NbO5Ta(010) [P2_1/m, monoclinic], 9.6 Å film
functional: PBEsol
average nearest-neighbor distance: 1.884 Å
height difference between the highest and lowest nuclei in the film: 8.600 Å
shortest nearest-neighbor distance: 1.787 Å

cubic BN(110), 12.8 Å film
functional: PBE
average nearest-neighbor distance: 1.537 Å
height difference between the highest and lowest nuclei in the film: 11.52 Å
shortest nearest-neighbor distance: 1.459 Å